{"compound": "orthorhombic Mg₂Rh₃In", "space_group": "Cmmm", "method": "HSE", "min. optical phonon freq. at Γ (imag. as negative) [1/cm]": 90.75}
{"compound": "hexagonal IrCuAl₂", "space_group": "P-6m2", "method": "MACE-MPA-0 (machine-learned potential)", "min. optical phonon freq. at Γ (imag. as negative) [1/cm]": 89.89}
{"compound": "SnPbGe2Si8", "space_group": "P1", "system": "+1.2% biaxial strain in the (010) plane", "method": "r²SCAN", "min. optical phonon freq. at Γ (imag. as negative) [1/cm]": 62.61}
{"compound": "hexagonal MgWN₂", "space_group": "P6₃mc", "method": "GGA-PBEsol", "min. optical phonon freq. at Γ (imag. as negative) [1/cm]": -67.07}
{"compound": "trigonal Sn₃S₅Se", "space_group": "P31m", "system": "+0.75% biaxial strain in the (0001) plane", "method": "HSE06+D3(BJ)", "min. optical phonon freq. at Γ (imag. as negative) [1/cm]": 68.40}
{"compound": "orthorhombic Rb₃AgI₂", "space_group": "Immm", "method": "HSE", "min. optical phonon freq. at Γ (imag. as negative) [1/cm]": 33.02}
{"compound": "trigonal ordered Hf₀.₂Zr₀.₈S₀.₆Se₁.₄", "space_group": "P3m1", "method": "rVV10", "min. optical phonon freq. at Γ (imag. as negative) [1/cm]": 13.50}
{"compound": "tetragonal AgH₂N", "space_group": "P-42₁m", "method": "rVV10", "min. optical phonon freq. at Γ (imag. as negative) [1/cm]": -189.3}
{"compound": "orthorhombic TiTaCo₂Si₂", "space_group": "Amm2", "system": "-2.4% biaxial strain in the (010) plane", "method": "GGA-PBEsol", "min. optical phonon freq. at Γ (imag. as negative) [1/cm]": 104.4}
{"compound": "trigonal ZnHfN₂", "space_group": "P3m1", "method": "GGA-PBEsol", "min. optical phonon freq. at Γ (imag. as negative) [1/cm]": 92.10, "average lattice thermal conductivity at 300 K [W/(m K)]": 10.32, "lattice thermal conductivity perpendicular to the c axis at 300 K [W/(m K)]": 11.15, "κL along the c axis at 300 K [W/(m K)]": 8.662, "average lattice thermal conductivity of the isotopically pure crystal at 300 K [W/(m K)]": 10.48}
{"compound": "cubic Ca₃AlN", "space_group": "Pm-3m", "system": "on the lattice of Ca3GaN", "method": "SevenNet-l3i5 (machine-learned potential)", "min. optical phonon freq. at Γ (imag. as negative) [1/cm]": 134.5}
{"compound": "hexagonal Cr₃N", "space_group": "P6₃22", "method": "HSEsol", "min. optical phonon freq. at Γ (imag. as negative) [1/cm]": -25.74}